DFT results

crystal  space group  system  functional  result
F12 Hg1 Li2 Sn2  P312, #149  (11-20) facet  r2SCAN+rVV10  γ_surf 0.6 J/m^2
Bi1 O9 Ta3  Pnma, #62  start: r²SCAN  G0W0 from r2SCAN  minimum direct band gap Eg (G0W0 on r2SCAN) 4.42 eV; minimum direct gap minus fundamental gap from G0W0 on top of r2SCAN 0.00 eV